Calculated properties

With HSE06@PBE, we obtain for Al3B5N8 (C2) a computed smallest direct gap of 4.330 eV. Calculations on Cu2CdSnTe2S2 (Fmm2) with HSE06+D3(BJ)-ATM yield a computed smallest direct gap of 0.512 eV. With DFT (LDA), we obtain for WMoO6 (Pm) (+0.75% shear strain between [100] and [010]) a computed smallest direct gap of 2.199 eV. With DFT-r2SCAN, we obtain for LaAs (F-43m) (at 1 GPa) a computed smallest direct gap of 1.632 eV.